Calculated properties

We ran r2SCAN+rVV10 on Tl₂TeI₈ (C2/m, No. 12) and found that its mean Bader charge (Tl) is 0.62 e, its mean Bader charge (Te) is 0.91 e and its mean Bader charge (I) is -0.27 e.
When lanthanum titanium oxide (La₂Ti₃O₉) (C2/m, No. 12) is calculated with r2SCAN, the mean Bader charge (La) is 2.18 e, the mean Bader charge (Ti) is 2.35 e and the mean Bader charge (O) is -1.27 e.
We ran r2SCAN on sodium yttrium neptunium sulfide (Na₃Y₂NpS₆) (C2/m, No. 12) and found that its mean Bader charge (Na) is 0.87 e, its mean Bader charge (Y) is 2.03 e, its mean Bader charge (Np) is 1.89 e and its mean Bader charge (S) is -1.42 e.
When yttrium magnesium cobalt boride (Y₂MgCo₅B₂) (P4/mbm, No. 127) is calculated with r2SCAN, the mean Bader charge (Y) is 1.52 e, the mean Bader charge (Mg) is 1.54 e, the mean Bader charge (Co) is -0.67 e and the mean Bader charge (B) is -0.61 e.
When the Mn-Pd-Ag compound Mn₂Pd₃Ag (P4/mmm, No. 123) is calculated with r2SCAN, the mean Bader charge (Mn) is 0.82 e, the mean Bader charge (Pd) is -0.57 e and the mean Bader charge (Ag) is 0.07 e.
We ran r2SCAN on nickel aluminum phosphide (Ni₈AlP₂) (Immm, No. 71) and found that its mean Bader charge (Ni) is -0.17 e, its mean Bader charge (Al) is 2.07 e and its mean Bader charge (P) is -0.37 e.
We ran r2SCAN on sorensenite (Na₄Be₂SnSi₆O₁₈·2H₂O) and found that its mean Bader charge (Na) is 0.90 e, its mean Bader charge (Be) is 1.76 e, its mean Bader charge (Sn) is 2.69 e, its mean Bader charge (H) is 0.62 e, its mean Bader charge (Si) is 3.34 e and its mean Bader charge (O) is -1.62 e.
We ran r2SCAN on Ba₃Si₃ON₅Cl (Cc, No. 9) and found that its mean Bader charge (Ba) is 1.51 e, its mean Bader charge (Si) is 3.19 e, its mean Bader charge (O) is -1.70 e, its mean Bader charge (N) is -2.32 e and its mean Bader charge (Cl) is -0.80 e.